RPBE on r2SCAN geometries gives Pt migration by the vacancy mechanism in WSi2 (I4/mmm) (on Si's site, paired with a vacancy of Si) (remark: not checked against measurements; activation energies built on it missed their lab check) an in-plane migration barrier, (001) plane of 0.53 eV, an E_m (3D), upper bound of 2.39 eV and an E_saddle,max (solute hops) − E_min (solute–vacancy pair) of 0.31 eV.
ωB97M-V//ωB97X-D3(BJ) predicts that the gas-phase dissociative ionization e⁻ + CH2OMe → OCH3 + CH2⁺ + 2 e⁻ (parent molecule: methoxymethyl radical) (remark: not checked against measurements) has a 0 K thermochemical limit for the reaction of 14.43 eV.
rev-vdW-DF2 gives the band of the torsion of OH bonded to Si (one mode per cell) at the reacting site before the step O-H* + SiMe3(NMe2) → O-SiMe2(NMe2)* + CH4 on a-SiO2 (4.1 OH/nm²) (1.5 nm² cell) (remark: such values missed their lab check in r2SCAN+rVV10; one small patch, and a learned potential made the glass; less sure, as it couples to atoms that were held) a harmonic vibrational frequency of 508 cm⁻¹.
HSE06 on r2SCAN geometries gives an In atom (bonded to 5 O and 1 H; to 5 O without the defect; 2.03 Å from the defect) at interstitial H (charge -1; as H on metal; nearest metals In at 1.8 Å, In at 2.0 Å, In at 3.1 Å, In at 3.4 Å and In at 3.4 Å) in In2O3 in the amorphous state (remark: such values missed their lab check, which had only other elements; a learned potential made the glass; usually not the lowest form at this charge; includes a lasting rearrangement of the glass; the sign means little, as η is near 1) a C_Q (e²qQ/h) of ¹¹⁵In of 156 MHz.
r2SCAN+rVV10 gives the reaction Zn-O + HF → Zn-F + H-O of one molecule with one Zn-O bond in amorphous InGaZnO4 (at one 2.05 Å bond picked for a low transition state, with the attacked Zn bonded to 4 O, and the leaving O to 2 Ga and 2 Zn at angles of 99°, 113° and 126° to the bond) (remark: a learned potential made the glass; other bonds change too; the molecule falls apart with no barrier) a ΔE_ZPE for the reaction (starting from the free gas and the empty glass) of 0.11 eV.
B3LYP-D4/C-PCM predicts that the second saddle point along the reaction coordinate for Ge–Si cleavage by HF2⁻ in water (SiGe modeled as a Ge(SiH3)(OH)2-SiH3 cluster) (3 further explicit waters, etchant at 1 mol/L, associative path; at this point: Ge-Si breaks) has a Ge–Si distance to the leaving group of 3.543 Å and a modulus of the imaginary frequency ω_i of 68 cm⁻¹.
PW6B95-D3(BJ)//ωB97X-D3(BJ) gives the gas-phase silylation Ir(MeCp)(chd) + SiH4 → Ir(SiH3)(chd) + MeCpH (MeCpH: 1-methylcyclopentadiene, chd: 1,3-cyclohexadiene) (remark: not checked against measurements) a ΔH_r(T = 298 K) of 206.0 kJ/mol.
HSE06//r2SCAN+rVV10 predicts that the removal of one surface atom as HfCl4(g) on Cl-substituted m-HfO2(-111), initially bare, with 6.9 O per nm² removed and 2 Cl added for each (1.31 nm² cell) (remark: not checked against measurements; a rebuilt layer, which a real surface needn't reach; an upper bound) has a lowest-energy removal cost among the sites examined, any ligands taken off the surface of 0.07 eV.
RPBE + transition-state theory with a kT/h prefactor gives a near-interface N dangling bond with three Ga back bonds for SiO2 on polar-oriented Al0.25Ga0.75N (1.0 Å into the Al0.25Ga0.75N from interface 2, the N face, (000-1), of Al0.25Ga0.75N against SiO2, total charge 0, reaction: N• + H2 → N-H + H) (remark: one path at one site in one model; not checked against measurements) a log10(k_forward [s⁻¹]), ZPE included, at 125 °C of 10.6, a log10(k_forward [s⁻¹]), ZPE included, at 400 °C of 11.8, a base-10 logarithm of the reverse rate constant (s⁻¹) including zero-point energy at 125 °C of 5.0 and a base-10 logarithm of the reverse rate constant (s⁻¹) including zero-point energy at 400 °C of 8.4.
r2SCAN with semicore states gives a Zn atom (bonded to 4 O at 1.91 to 2.07 Å) in amorphous 5:1:6 indium-gallium-zinc oxide (defect-free, quenched sample 2) (remark: such values missed their lab check; a learned potential made the glass) a ⁶⁷Zn NQCC (C_Q) of 32.2 MHz.
r2SCAN+rVV10 gives one CH4 molecule in amorphous C96H54 (a-C:H, [H] = 36 at.%) (at one cell's bottleneck, in a ring of 28 C atoms, centred 1.35 Å from the nearest atom of the undisturbed glass, closest contact H to H 1.75 Å, at the transition state) (remark: the glass is a bond-switching model) a largest harmonic wavenumber of the guest species with the host immobilized of 3430 cm⁻¹, a 2nd highest harmonic frequency of the guest (host atoms fixed) of 3200 cm⁻¹, a 3rd highest harmonic eigenfrequency of the guest with the glass immobilised of 3170 cm⁻¹, a 4th highest harmonic frequency of the guest (host atoms fixed) of 3060 cm⁻¹, a 5th highest harmonic frequency of the guest (host atoms fixed) of 1560 cm⁻¹ and a 6th highest harmonic frequency of the guest (host atoms fixed) of 1530 cm⁻¹.
HSE06 on r2SCAN geometries gives an O atom (bonded to 2 Ga and 1 Zn at 1.79 to 2.00 Å) in amorphous 2:1:1 indium-gallium-zinc oxide (defect-free, quenched sample 7) (remark: such values missed their lab check; a learned potential made the glass) an oxygen-17 quadrupolar coupling C_Q of 3.87 MHz.